First-principles data

* zinc-blende ScN (F-43m): optB86b-vdW longitudinal wave velocity of the polycrystalline aggregate 7.753 km/s, polycrystalline shear wave velocity 3.574 km/s, ΘD (elastic) 492.4 K; vs measured: ScN (Fm-3m): Debye temperature = 721 K
* Sr4MgZn3 (Pmm2), neutral Zn vacancy (7-fold site), 32-atom cell, from the pure elements: HSE06 (remark: doubtful: it includes the strain energy of another functional's geometry) E_f 0.54 eV
* GaMg2PtSr, (100)-oriented film, about 9 Å thick, with Si for the outermost Ga: PBEsol work function φ 3.48 eV
* C6NbTa2W3 (#8), V_Ta^{0} (site 2 of 2), 24-atom cell, from the pure elements: PBEsol E_f 6.33 eV